First-principles data

According to DFT-r2SCAN, amorphous In-Ga-Sn-O (In:Ga:Sn = 1:1:1) (remark: a learned potential made the glass) has an In–O bond length (mean) of 2.193 Å and a Sn–O bond length (mean) of 2.075 Å.